First-principles data

| compound | space group | system | functional | remark | result |
|---|---|---|---|---|---|
| Si | Fd-3m | interstitial K at the 30° Shockley partial, Burgers vector 1/6⟨112⟩, line along ⟨110⟩, glide plane (111), core structure: glide set, with its core atoms paired along the line, one defect per 15.4 Å of line | r²SCAN | - | nearest-neighbor distance of K in bulk, q = +1 2.59 angstrom; Lowdin charge of K, bulk defect in charge state +1 0.85 e |
| K interstitial in a-Al2O3 | - | total cell charge +1, mean over cells of the lowest-energy site | r²SCAN | this method missed its lab check; a learned potential made the glass | shortest interatomic distance from K 2.54 angstrom |